Task: estimate the r2SCAN result for a Zn atom (bonded to 4 O; to 5 O without the defect; 3.50 Å from the defect) at an O vacancy holding one H (charge -1; as H on metal; the missing O was bonded to 1 In, 2 Ga and 1 Zn; nearest metals Zn at 1.8 Å, Ga at 2.2 Å, Ga at 2.4 Å, In at 2.5 Å and Ga at 2.9 Å) in amorphous InGaZnO4 (a-InGaZnO4) (remark: such values missed their lab check; a learned potential made the glass; it may ionize in a larger cell; metals trap two of the electrons, and in HSE06 such forms are almost never as stable as charge +1; includes a lasting rearrangement of the glass).
Answer: ⁶⁷Zn NMR quadrupolar coupling parameter C_Q 23.0 MHz and EFG asymmetry parameter η 0.34